Calculated properties

## Bi1 I6 In2 Li1 in R3
HSE06 hybrid DFT results
E_f: -0.74 eV atom⁻¹

## ordered Cs₀.₅K₀.₅Li₂As₀.₅P₀.₅ in Pmm2
DFT (PBEsol) results
E_f: -0.56 eV atom⁻¹

## C1 Ge1 V2 in P6₃/mmc
SevenNet-0 (machine-learned potential) results
E_f: -0.55 eV atom⁻¹

## Ta5 Zr1 in Cmmm
HSE06 hybrid DFT results
remark: doubtful: it includes the strain energy of another functional's geometry
E_f: 0.09 eV atom⁻¹

## ordered In₀.₂₅Ga₀.₅Al₀.₂₅As in P3m1
DFT-LDA results
remark: doubtful: it includes the strain energy of another functional's geometry
E_f: -0.31 eV atom⁻¹

## Cl3 H4 N1 Pb1 in R3
PET-MAD-S 1.6 (machine-learned potential) results
E_f: -0.88 eV atom⁻¹

## ZrRh2Ag in P4/mmm
HSE06 hybrid DFT results
E_f: -0.64 eV atom⁻¹

## Cd2Hg3S3Se2 in Imm2
PET-OMAD-S (machine-learned potential) results
E_f: -0.35 eV atom⁻¹

## Mo2 Si1 in I4/mcm
r2SCAN+D3(BJ)+SOC results
E_f: -0.35 eV atom⁻¹

## As2 Mg2 Sr1 in I4/mmm
r2SCAN meta-GGA results
E_f: -1.03 eV atom⁻¹

## Cu1 Pd1 Sc1 in Cmcm
N12 results
E_f: -0.51 eV atom⁻¹

## C1 N3 Ti2 W2 in Pmm2
HSE06 hybrid DFT results
E_f: -0.65 eV atom⁻¹